Computed values

crystal & space group & case & functional & remark & result \\
\hline
RhCuAl$_{2}$ & No. 123 & - & rVV10 & - & electronic density of states near the Fermi level (within about 0.2 eV) 0.298 states/eV per atom; average Fermi velocity 7.113 10⁵ m/s \\
WTiO4 & Cmmm & (010) surface, 3.4 Å film & PBEsol & - & electronic density of states near the Fermi level (within about 0.2 eV) 0.741 states/eV per atom \\
WMo & No. 65 & (010) slab, 8.9 Å film & PBEsol & - & electronic density of states near the Fermi level (within about 0.2 eV) 0.812 states/eV per atom \\
ZrSn$_{2}$ & No. 70 & (010) slab, 7.3 Å film & PBE & - & electronic density of states near the Fermi level (within about 0.2 eV) 0.529 states/eV per atom \\
Pd & - & (001) film, about 10 Å thick, with Cu for the outermost Pd & PBEsol & - & electronic density of states near the Fermi level (within about 0.2 eV) 1.173 states/eV per atom \\
NiCu6 & C2/m & (100) surface, 4.2 Å film & LDA & doubtful: the k-mesh, or the interpolation on it, may be too coarse & electronic density of states near the Fermi level (within about 0.2 eV) 0.497 states/eV per atom \\
W$_{2}$Si$_{3}$Ge & No. 38 & (010) slab, 9.2 Å film & PW91 & doubtful & electronic density of states near the Fermi level (within about 0.2 eV) 0.501 states/eV per atom \\
L1₁-ordered PtCu & - & (10$\bar{1}$0) slab, 5.5 Å film & vdW-DF-C09 & - & electronic density of states near the Fermi level (within about 0.2 eV) 0.770 states/eV per atom \\
Mo4S3Te5 & Pm & sheet, 1 layer & PBE+D3(BJ) & - & electronic density of states near the Fermi level (within about 0.2 eV) 0.344 states/eV per atom \\
IrPd & No. 166 & - & LDA & - & electronic density of states near the Fermi level (within about 0.2 eV) 1.323 states/eV per atom; average Fermi velocity 4.469 10⁵ m/s \\
Pb$_{3}$Si$_{2}$C$_{3}$ & No. 156 & 2D sheet, 2 layers & rev-vdW-DF2 & - & electronic density of states near the Fermi level (within about 0.2 eV) 0.201 states/eV per atom \\
AlB2-type ThAl$_{2}$ & - & - & r2SCAN+rVV10 & - & electronic density of states near the Fermi level (within about 0.2 eV) 0.203 states/eV per atom; average Fermi velocity 4.452 10⁵ m/s \\
orthorhombic molybdenum hemicarbide & - & (001) slab, 7.8 Å film & PBEsol & - & electronic density of states near the Fermi level (within about 0.2 eV) 0.758 states/eV per atom \\
ZrTiNbN$_{3}$ & No. 44 & (010) slab, 4.4 Å film & PBE & - & electronic density of states near the Fermi level (within about 0.2 eV) 0.514 states/eV per atom \\
B2 PdCu & Pm-3m & (110) surface, 6.3 Å film & PBE & doubtful & electronic density of states near the Fermi level (within about 0.2 eV) 0.713 states/eV per atom \\
Ni$_{3}$Ga$_{4}$ & No. 12 & (001) slab, 9.1 Å film & PBEsol & - & electronic density of states near the Fermi level (within about 0.2 eV) 0.528 states/eV per atom \\
Ti & Fm-3m & (001) surface, 6.2 Å film & r²SCAN & - & electronic density of states near the Fermi level (within about 0.2 eV) 2.200 states/eV per atom \\
VFeCoAl & No. 216 & (110) slab, 7.9 Å film & LDA & - & electronic density of states near the Fermi level (within about 0.2 eV) 0.792 states/eV per atom; largest single-site spin moment (m$_{max}$) 0.002 μB \\
TiTaNbC3 & Imm2 & (010) surface, 4.4 Å film & PBEsol & - & electronic density of states near the Fermi level (within about 0.2 eV) 0.431 states/eV per atom \\
rock-salt InP & Fm-3m & (110) surface, 3.9 Å film & rev-vdW-DF2 & - & electronic density of states near the Fermi level (within about 0.2 eV) 0.312 states/eV per atom \\
LaFe$_{2}$AsN & No. 63 & (100) slab, 3.8 Å film & BLYP & doubtful & electronic density of states near the Fermi level (within about 0.2 eV) 0.754 states/eV per atom \\
TiWSi$_{4}$ & No. 22 & (110) slab, 6.1 Å film & PBE & - & electronic density of states near the Fermi level (within about 0.2 eV) 0.626 states/eV per atom \\
Ni$_{2}$Cu$_{3}$ & No. 139 & (110) slab, 3.5 Å film & r²SCAN & - & electronic density of states near the Fermi level (within about 0.2 eV) 0.804 states/eV per atom; spin polarization near the Fermi level -64.01 %; largest single-site spin moment (m$_{max}$) 0.681 μB \\
AuInSn$_{2}$ & - & (110)-oriented slab, about 7 Å thick (on the ordered crystal's own axes), with Cu for the outermost In & PBEsol & doubtful & electronic density of states near the Fermi level (within about 0.2 eV) 0.560 states/eV per atom \\